DFT results

A W atom (bonded to 5 S at 2.37 to 2.41 Å; 2.4 Å from the defect's centre; 3.0 Å into the monolayer WS2 from the other interface) at an S vacancy (charge -1; spin moment 1 μB; 1.5 Å into the monolayer WS2 from the interface) in a stack of amorphous HfO2/monolayer WS2 stack was studied in PBEsol ΔSCF on HSE06+D3(BJ) geometries (remark: atoms' shifts narrowly missed their lab check; one small model of the interface), where its initial-state part of the W 4f shift (relative to the mean line inside the monolayer WS2 without the defect) equals -0.78 eV and its final-state (screening) part of the W 4f shift (relative to the mean line inside the monolayer WS2 without the defect) equals -0.06 eV. As-substituted InSb (F-43m, 3.12% As occupancy on the Sb site, 4.5×10²⁰ cm⁻³) (periodic doping, neutral charge state, lattice vectors held at pristine r2SCAN+rVV10 values, SOC off) was studied in r2SCAN (remark: the same calculation in HSE06 missed its lab check), where its calculated doping-induced band gap change between the host-like band edges equals -0.067 eV. Within rev-vdW-DF2//r2SCAN+rVV10, the ligand transfer F* + HBr → Br* + HF, which hands Br to a top Sc atom (originally bonded to 5 F) on ScF3(100) (5-fold-coordinated site) (1.62 nm² surface cell) (remark: r2SCAN+rVV10 missed its lab check on barriers; a higher saddle may lie on the way; a lower path may exist; the saddle covers only a later part of the step; the saddle covers only part of the step; the saddle may be that of another motion) is found to have a reverse activation barrier relative to the adsorbed products of 0.13 eV. Cr_C in cubic diamond (C) (charge -1, spin 1/2, about D2d symmetry, nucleus: C with 4 C at 1.54 to 1.56 Å, 2.95 Å from the atom with the most spin, mean of 8 alike) was studied in r2SCAN on HSE06 geometries, where its N↑ − N↓ in the atom's Voronoi cell equals -0.001 electrons. Within HSE06, interstitial H near the SiO2/Al0.25Ga0.75N interfaces on both polar faces (1.5 Å into amorphous SiO2 from interface 1 (metal-polar Al0.25Ga0.75N(0001)/SiO2), bonded to 1 N at charge +1 and to 1 Al at charge -1) (remark: one site in one model; a metastable level; the H stays a proton, with its electrons on the stack's own atoms; this method missed its lab check; includes rebonding) is found to have an optical (vertical) defect level for charge -1 → 0, referenced to the valence band edge of Al0.25Ga0.75N of 0.09 eV, a structural relaxation energy after vertical charging, q = -1 to q = 0 of 1.45 eV and a configuration-coordinate difference ΔQ between the 0 and -1 charge states of 3.1 amu^½ Å. Within RPBE-D3(0) on r2SCAN+rVV10 geometries, one S atom on free-standing graphene with a four-atom hole (one C and its three neighbours) (remark: r2SCAN+rVV10 missed the one such barrier measured; bonds of the sheet break open; only between two bound sites, not for getting free; leaving the opening costs more; partly strain, at r2SCAN+rVV10's lattice constant) is found to have an activation energy for crossing the sheet from the site where it lands of 0.17 eV. Within rev-vdW-DF2, an ordered monolayer of the amine C10H6F17N (R-NH2 → RNH2*, R = 1H,1H,2H,2H-perfluorodecyl) on bare hexagonal La2O3(0001) (2.49 molecules per nm², 1 per cell) (remark: this kind of calculation missed its lab check; such changes were mostly too negative) is found to have a work function change upon coating (vacuum level shift, no band bending) of -0.59 eV. a near-interfacial O-DB (backed by 2 Hf, H added) in the amorphous HfO2/1L-MoS2 stack (within non-crystalline HfO2, 1.2 Å from interface no. 2) was studied in HSE06+D3(BJ) (remark: one site in one model; the defect moves or rebonds away from this site; a lower structure may be missing; not checked against measurements), where its binding energy (positive if bound) relative to interstitial H 5.4 Å into the amorphous HfO2 (Fermi level at the VBM of monolayer MoS2) equals -0.77 eV. The (N_B + Mg_B) complex in h-BN (at the measured lattice, charge +2, spin 1/2, about C1 symmetry, nucleus: N with 2 B at 1.39 to 1.42 Å and 1 Mg at 1.94 Å, 2.66 Å from the atom with the most spin) was studied in HSE06, where its ¹⁴N isotropic hyperfine coupling constant equals 31.3 MHz, its dipolar hyperfine coupling T of ¹⁴N (A∥ = A_iso + 2T) equals 8.53 MHz, its ¹⁴N NQCC equals -1.81 MHz, its η equals 0.62, its N↑ − N↓ in the atom's Voronoi cell equals 0.160 electrons and its integrated s spin density inside the atomic PAW sphere equals 0.013 electrons. Within r2SCAN + harmonic transition-state theory, a Si dangling bond (backed by two Si and one O) near the interface of SiO2 on Si(001) (model 3) (0.7 Å into the Si from interface 2, total charge 0, reaction: Si• + H2O → Si-OH + H) (remark: one path at one site in one model; the bonds that change differ from those named; the released atom ends up bonded, not free; only one step of a longer route, starting from an intermediate; only H's modes are counted; no tunnelling; not checked against measurements) is found to have a factor by which the reverse reaction is faster with hydrogen than with deuterium at 125 °C of 2.2 and a factor by which the reverse reaction is faster with hydrogen than with deuterium at 400 °C of 1.7. The reaction AlCl3(N2H4)* + N2H4(g) → AlCl3(N2H4)2* at a top Al atom (originally bonded to 3 O) on adsorbate-free α-Al2O3(0001) (1.37 nm² surface cell) was studied in HSE06-D3(BJ)//r2SCAN+rVV10 (remark: not checked against measurements; a state may be metastable), where its reaction energy of the ligand uptake step equals -2.26 eV. Within LAK with a full core hole on r2SCAN geometries, an O atom (neighbours Ga at 1.87 Å (which has 4 O), Zn at 2.02 Å (5 O), Zn at 2.04 Å (4 O)) in amorphous indium gallium zinc oxide with an atomic ratio of In:Ga:Zn = 1:3:2 (quenched, defect-free, sample ID 7, 1 eV broadening applied, energy calibrant: measured ZnO peak) (remark: such values missed their lab check; a learned potential made the glass) is found to have a photon energy of the 5th of 6 absorption maxima at the oxygen K edge of 544.3 eV and a photon energy of the 6th of 6 absorption maxima at the oxygen K edge of 547.0 eV.